DFT results

Task: estimate the r²SCAN+rVV10 result for tetragonal P42/nmc Hf0.5Zr0.5O2 with Gd substituting 12.5% of the cation sites and charge-compensating vacancies on 3.12% of the O sites (relaxed lattice parameters and positions (zero stress), one Hf14Zr14Gd4O62 SQS, no configurational averaging) (remark: not checked against measurements; the tetragonal cell is distorted, and is tetragonal only on average; nearer to cubic than to tetragonal).
Answer: mean electronic dielectric constant 4.83

Task: estimate the LDA result for monoclinic (P21/c) ZrO2 with N on 3.12% of the anion sites and F on 3.12% of the anion sites (Zr32O60N2F2 periodic cell, no epitaxial constraint, relaxed lattice) (remark: not checked against measurements).
Answer: mean electronic dielectric constant 5.33